Simulation summary

gaseous SiHCl2I, name: dichloroiodosilane by r2SCAN-D4//ωB97X-D3(BJ) (remark: not checked against measurements) => adiabatic electron affinity (EA_a) 1.13 eV, E(neutral) − E(anion) at the anion's equilibrium geometry 2.67 eV
Sc at the (10-11)[1-210] symmetric tilt grain boundary in hcp Ru, substituting for Ru, 1.52 solute atoms per nm² by PBEsol + Landauer transport (remark: the same calculation in r2SCAN missed its lab check on pure metals' clean boundaries; may not be converged) => excess specific resistance relative to the clean boundary 0.153 fΩ m², areal resistance 0.436 fΩ m², R̄ 41.4 %, Landauer conductance per unit area 0.9480 ×10¹⁵ S/m²
amorphous TiO2 with 4.1×10¹⁴ OH/cm², trichloro(cyclopentadienyl)hafnium adsorbed, 1.46 nm² cell by transition-state theory on ωB97M-V//r2SCAN+rVV10 (remark: not checked against measurements; one patch of a glass that a learned potential made) => activation energy for molecular desorption from the Arrhenius equation at 250 °C 1.81 eV, log10 of the molecular desorption rate constant in s⁻¹ at 150 °C -2.3, log10 of the molecular desorption rate constant in s⁻¹ at 250 °C 1.8, log10 of the molecular desorption rate constant in s⁻¹ at 350 °C 4.6, log10 of the molecular desorption rate constant in s⁻¹ at 450 °C 6.6
a single Mo adatom on Cu(100) with In in a quarter of its top layer by transition-state theory on r2SCAN+rVV10 (remark: not checked against measurements; the adatom is metastable, as it's lower once it enters or rearranges the surface; the adatom is partly embedded, or the surface buckles under it; functionals disagree on its spin; the added element's arrangement is assumed; the prefactor is assumed, and may be tenfold off) => exchange rate per path with a surface atom at 25 °C 29000 s⁻¹, exchange rate per path with a surface atom at 100 °C 1.1e+06 s⁻¹, exchange rate per path with a surface atom at 250 °C 6.9e+07 s⁻¹, exchange rate per path with a surface atom at 400 °C 6.9e+08 s⁻¹
amorphous InGaZnO4, O atom (bonded to 2 In and 1 Ga; 3.23 Å from the defect) at an O vacancy holding two H (charge 0; as two H on metals; the missing O was bonded to 2 In and 1 Zn; nearest metals In at 2.0 Å, In at 2.4 Å, Zn at 3.2 Å, Ga at 3.3 Å and Ga at 3.6 Å) by r²SCAN (remark: not checked against measurements; a learned potential made the glass; with the core hole its sign may differ) => initial-state chemical shift of the O 1s binding energy from its mean in the defect-free film -0.52 eV, initial-state O 1s core-level binding energy shift relative to the same atom in the defect-free structure -0.02 eV
amorphous In-Ga-Zn oxide (In:Ga:Zn = 3:1:2), Ga atom (bonded to 4 O at 1.86 to 1.90 Å), defect-free, quenched sample 5 by r2SCAN with semicore states (remark: such values missed their lab check; a learned potential made the glass) => ⁷¹Ga C_Q 23.2 MHz
AlI3 adsorbed on Al/Rh-terminated RhAl(110) by optB88-vdW//rev-vdW-DF2 (remark: the same calculation in rev-vdW-DF2 missed its lab check on binding energies; some starts fell apart, so it may be short-lived) => harmonic free energy of adsorption at 10 Pa and 200 °C -1.65 eV, harmonic free energy of adsorption at 10 Pa and 300 °C -1.38 eV, harmonic free energy of adsorption at 10 Pa and 400 °C -1.12 eV
reaction Al(C2H5)2(Cp)* → Al(C2H5)2* + (Cp)* on Al-terminated Al3Ta(110) by rev-vdW-DF2 (remark: this method missed its lab check) => activation energy from the adsorbed reactant 0.17 eV, ETS − E(gas-phase reactant) -0.72 eV
Mo(NtBu)2(NMe2)2 adsorbed on hydroxylated monoclinic ZrO2(-111), with 4.5 bridging OH per nm², coverage 0.56 per nm², intact by ωB97M-V//r2SCAN+rVV10 (remark: not checked against measurements; a bond of the surface opens) => Ead (negative values indicate attraction to the surface) -2.41 eV
Pbcn HfO2 with 12.5% Ta on the cation sublattice and 3.12% of the cation sites left vacant for charge compensation, stress-free, one quasi-random Hf27Ta4O64 cell by LDA (remark: not checked against measurements) => pseudocubic short-axis length 4.853 Å, intermediate-length cell edge in the pseudocubic setting 5.139 Å, longest pseudocubic lattice parameter 5.649 Å
the gas-phase ligand exchange MoO2I2 + Al(CH3)2Cl → MoO2ClI + Al(CH3)2I by ωB97X-D3(BJ) => length of the reacting Mo–I bond in the first reactant 2.57 Å, MBO(Mo–I) for the reacting bond in the first reactant 1.12, Hirshfeld atomic charge on molybdenum in reactant 1 0.75 e, R_Al–Cl (reacting bond in reactant 2) 2.11 Å, Mayer bond order of the second reactant's reacting aluminum–chlorine bond 1.14, Hirshfeld atomic charge q(Al) in the second reactant 0.58 e
isolated He⁰–Sn⁰ atom pair, lowest electronic state found, spin-unrestricted by scalar-relativistic r2SCAN => ⟨S**2⟩ at r = 2.4 Å 2.01, ⟨S**2⟩ at r = 2.6 Å 2.01
baddeleyite-type HfO2, pair made of F on the O site and a vacancy on the O sublattice, on the O site with 4 Hf neighbours at a mean 2.20 Å and the O site with 3 Hf neighbours at a mean 2.08 Å, net spin 0 μB at charge +1 and 1 μB at charge 0 by HISS (remark: this method missed its lab check) => (+/0) defect level above the top of the valence band 5.71 eV, (+/0) defect level below the bottom of the conduction band 0.86 eV
reaction Ti(N(CH3)2)2(NH2)Cl2* → Ti(N(CH3)2)2(HCl)(NH)Cl* on N/Ti-terminated TiN(100) by optB88-vdW//rev-vdW-DF2 (remark: the same calculation in rev-vdW-DF2 missed its lab check; only an estimate, as no saddle converged) => activation energy from the adsorbed reactant 1.52 eV
amorphous 1:1:4 indium-gallium-zinc oxide, 11 O atoms (those within 4 Å of the defect) at interstitial H (charge -1; as H on metal; nearest metals Ga at 1.5 Å, In at 2.3 Å, Zn at 2.5 Å, Zn at 2.5 Å and Zn at 3.1 Å) by r²SCAN (remark: not checked against measurements; a learned potential made the glass; usually not the lowest form at this charge; includes a lasting rearrangement of the glass; without the cell's charged background, about 0.2 eV higher per unit of positive charge) => average initial-state O 1s core-level binding energy shift relative to the same atoms in the defect-free structure 0.10 eV
amorphous In-Zn-O with In:Zn = 5:1, In atom (bonded to 5 O; to 4 O without the defect; 3.42 Å from the defect) at an O vacancy (charge +2; the missing O was bonded to 4 In; nearest metals In at 2.1 Å, In at 2.2 Å, In at 2.3 Å, In at 2.3 Å and In at 3.4 Å) by LAK on r2SCAN geometries (remark: such values missed their lab check, which had only other elements; a learned potential made the glass; includes a lasting rearrangement of the glass; the sign means little, as η is near 1) => ¹¹⁵In nuclear quadrupole coupling constant (C_Q) 279 MHz
rearranged form of amorphous SiO2 with OH, recoil ejection of O from the surface, kick along the outward normal to the O atom, which has 2 O-Si bonds to the surface and lies 1.59 Å below the highest atom, 1.45 nm² cell at 0 K, one trajectory after a recoil of 12.58 eV by r2SCAN molecular dynamics (remark: a learned potential made the glass) => oxygen height increase Δh at 4.5 fs 0.54 Å, oxygen height increase Δh at 9.73 fs 1.07 Å, oxygen height increase Δh at 15.32 fs 1.50 Å, oxygen height increase Δh at 23.79 fs 2.03 Å, oxygen height increase Δh at 32.79 fs 2.50 Å, oxygen height increase Δh at 44.79 fs 3.05 Å
β-Ga2O3 (space group C2/m), Cu on Ga's site, charge -1, spin 1/2, on the Ga site with 6 O at a mean 2.00 Å, about C1 symmetry, nucleus: Cu with 6 O at 1.95 to 2.25 Å, part of the defect and with the most spin by r2SCAN on HSE06 geometries (remark: not checked against measurements) => copper-63 quadrupolar coupling constant -125 MHz
(100)-oriented silicon (2×1 surface, 1 NH2 + 1 H on each dimer, all NH2 on one side of the dimer row), etch step (*Si)2(*SiH)Si(NH2) + HF(g) → (*Si)(*SiH)SiF(NH2) + *SiH (HF breaking the Si-Si back bond), 1.18 nm² cell by transition-state theory on r2SCAN+rVV10 (remark: this method missed its lab check on barriers) => log₁₀[r(1 Torr, 250 °C)/s⁻¹] for reaction from the gas phase (r per free site) -5.3, log₁₀[r(1 Torr, 600 °C)/s⁻¹] for reaction from the gas phase (r per free site) -1.9, log10 of the rate constant in s⁻¹ for reaction from the adsorbed state at 25 °C -14.1, log10 of the rate constant in s⁻¹ for reaction from the adsorbed state at 250 °C -2.3, log10 of the rate constant in s⁻¹ for reaction from the adsorbed state at 600 °C 4.1
dissociation of CH3CH* into CH3C* and H* on the Si-terminated TiSi(210) surface (lattice parameters b < c < a) by RPBE//rev-vdW-DF2 (remark: not checked against measurements) => ΔE of reaction with adsorbates at infinite separation 0.47 eV
Br adsorbed on clean Pt(111), coverage 7.5 nm⁻², reaction 1/2 Br2(g) → Br(surface), 0.80 nm² cell by r2SCAN+rVV10 (remark: this method missed its lab check; a rebuilt layer, which a real surface needn't reach; r2SCAN+rVV10's magnetism here may be an artefact) => average reaction energy from zero to this coverage -1.45 eV, average ΔE of reaction over the coverage range from 5.0 per nm² to the present coverage -1.09 eV
gas-phase dissociative ionization e⁻ + MeNH2 → NHMe + H⁺ + 2 e⁻, parent molecule: methylamine by B2GP-PLYP-D3(BJ)//ωB97X-D3(BJ) (remark: this method's mean absolute error is over its lab check's limit) => 0 K thermochemical threshold energy 17.70 eV
Zn-Nb co-doped wurtzite GaN with 4.17% Zn and 2.08% Nb on the cation sites, stress-free, one quasi-random Ga45Zn2NbN48 cell by LDA (remark: not checked against measurements) => longitudinal wave velocity along the c axis at constant electric displacement 7.95 km s⁻¹
CH3CH2CH3 adsorbed on Ni-terminated δ-Ni2Si(100) (axes b < a < c) by r2SCAN+rVV10//rev-vdW-DF2 (remark: the same calculation in rev-vdW-DF2 missed its lab check) => adsorption energy, with more negative values meaning stronger binding -0.70 eV, formation energy with CH4(g) and H2(g) as reference states 0.81 eV
the aqueous cleavage of the Y-O bond of Y(OH)2(H2O)-OY(OH)2(H2O) (a cluster model of Y2O3) by water, 3 further explicit waters, in pure water, hydrolysis by r2SCAN-D4/SMD//B3LYP-D4 (remark: this method missed its lab check; in ωB97M-V/SMD it lies below a neighboring minimum, so is no barrier from that side; includes the metal's uptake of water; the metal may hold too few waters; forms with a further bridge, which can be much lower, were left out) => ΔGTS relative to the free reactants for Y–O bond scission at 25 °C -18.6 kJ mol⁻¹
the gas-phase dissociation Hf(tBu)(OMe)3 → Hf(tBu)(OMe)2 + OCH3 by ωB97M-V//ωB97X-D3(BJ) (remark: not checked against measurements) => BDE at 0 K 5.39 eV
the aqueous cleavage of the Si-Cl bond of SiCl3-Cl by HF, 3 further explicit waters, etchant at 1 mol/L, associative path by ωB97M-V/SMD//B3LYP-D4 (remark: this method missed its lab check) => Gibbs free energy of activation ΔG‡ at 25 °C for the greatest climb from the reactants or any previously reached minimum 58.1 kJ mol⁻¹, log10 k (Eyring, per bond, k in s⁻¹, 25 °C, 1 M etchant) 2.6, log10 k_Eyring (second order, per bond, k in L mol⁻¹ s⁻¹, dilute limit, 25 °C) 2.6
amorphous In-Ga oxide (In:Ga = 1:5), O vacancy (charge +1; the missing O was bonded to 3 Ga; nearest metals Ga at 1.8 Å, Ga at 2.2 Å, Ga at 2.2 Å, Ga at 2.7 Å and Ga at 3.4 Å) by r²SCAN (remark: not checked against measurements; a learned potential made the glass; this form is never the stable one in HSE06) => RMS field spread σB of the whole In, Ga and H EPR hyperfine pattern about its center of gravity 127.4 mT, residual In, Ga and H hyperfine-induced ESR width without the dominant nucleus (SD of the full spectrum about its centre) 19.1 mT, participation ratio P of the spin distribution (~180-atom cell, whole cell = 1) 0.025
gas-phase reaction Al(N(CH3)2)2(EtCp) → Al(cyclo[C(CH2CH2)CHCHCHCH])(N(CH3)2) + HN(CH3)2 by rev-vdW-DF2//PBE0-D3(BJ) (remark: not checked against measurements) => enthalpy change for the reaction at 298 K 129.9 kJ mol⁻¹
gas-phase reaction TiCp2Me2 → TiCp2Me + Me by a collision-limit estimate on CCSD(T)//PBE0-D3(BJ) (remark: not checked against measurements) => log10 of an upper bound on the high-pressure rate constant in s⁻¹ at 200 °C -1.6, log10 of an upper bound on the high-pressure rate constant in s⁻¹ at 300 °C 2.0, log10 of an upper bound on the high-pressure rate constant in s⁻¹ at 400 °C 4.5
gas-phase reaction Ga(NEt2)3 + H2S → Ga(NEt2)2(SH) + HNEt2 by r2SCAN-D4//PBE0-D3(BJ) (remark: not checked against measurements) => ΔH(298 K) of reaction -63.7 kJ mol⁻¹
Ru on Ni's site in amorphous Ni50Ta50, mean over sites by r²SCAN (remark: not checked against measurements; a learned potential made the glass; only 2 sites gave a value) => substitution energy with bulk Ru and bulk Ni as reference states 0.08 eV